Compound; Space group; Case; Method; Surface energy [J/m²]
TlAuI6(100) surface; C2/m; 14.7 Å film; MACE-MPA-0 (machine-learned potential); 0.15
CsBeF3; P212121; (001) surface, 6.5 Å film; GGA-PBEsol; 0.12